Crystal  Space group  Method  Remark  net magnetic moment μ [Bohr magnetons per atom]  measured
orthorhombic NiTeO3 (nickel tellurite)  Pnma  r2SCAN+U  -  0.00  -
orthorhombic Li2 Rb1 Sb1  Pmmn  r2SCAN+rVV10  -  0.00  -
trigonal Fe2 Ge1  P-3m1  r2SCAN  -  1.54  -
tetragonal Cr1 Ge3 Ti4  I4/mcm  r2SCAN  -  0.00  -
Sr4Ni3C5  C2/m  r2SCAN  -  0.00  -
tetragonal Ag1 Ga1 Se4 Zn2  I-42m  r2SCAN+rVV10  -  0.00  -
orthorhombic Pb5ZrTi4O15 (PZT 20/80)  Cmm2  r2SCAN+rVV10  -  0.00  -
orthorhombic B1 Mg1 O4 Sc1  Pmc21  r2SCAN  -  0.00  -
orthorhombic Ba1 O15 V10  Cmce  r2SCAN+U  the magnetic order is undecided  0.00  -
η-carbide Mo3Co3C  -  r2SCAN  -  0.83  -
triclinic Bi4 Fe3 Mn1 O12  P1  HSE06  -  0.05  -
Tb2W2C3  C2/m  r2SCAN  4f moments left out  0.00  -
monoclinic Sr(H2PO2)2 (strontium hypophosphite)  C2/c  r2SCAN  -  0.00  -
orthorhombic Ba2 Mg1 Te3  Pnma  r2SCAN  -  0.00  -
tetragonal Cd1 Na2 O4 Si1  I-42m  r2SCAN  -  0.00  -
orthorhombic Hf1 N2 Ti2  Immm  r2SCAN  -  0.00  -
ThNi2H6  P-62m  r2SCAN  the magnetic order is undecided  0.00  -
tetragonal CrNbO4 (chromium niobate)  I41md  r2SCAN  -  0.00  -
orthorhombic Mg1 O4 Sr3  Amm2  r2SCAN  -  0.00  -
tetragonal Co1 In5 Tm1  P4/mmm  r2SCAN  4f moments left out  0.00  -
orthorhombic O4 V1 Zn2  Imma  r2SCAN+U  -  0.00  -
cubic C1 Ga1 Mn3  Pm-3m  r2SCAN  -  0.00  saturation moment per atom 0.852 μB (cubic perovskite, ferromagnetic cubic phase)
rhombohedral Ba3Mn2O8 (barium manganate(V))  R-3m  r2SCAN  -  0.00  -
trigonal H6 K2 Li1 Ru1  P-3m1  r2SCAN  the magnetic order is undecided  0.10  -
monoclinic Ga2 O7 Si2  P21/c  r2SCANh  -  0.00  -
infinite-layer SrFeO2  -  r2SCAN  -  0.00  -
orthorhombic Ga1 La1 Ni1  Pnma  r2SCAN  -  0.00  -
rhombohedral Al1 As1 Ga1 P1  R3m  r2SCAN  -  0.00  -
tetragonal Cr2 Rh3  I4/mmm  r2SCAN  -  0.00  -
tetragonal S4 Sn1 Zn2  I-42m  r2SCAN  -  0.00  -
monoclinic Cr3 O8 Rb1  C2/m  HSE06  -  0.00  -
monoclinic Ca2 Ir1 O6 Ru1  P21/c  r2SCAN  the magnetic order is undecided  0.30  -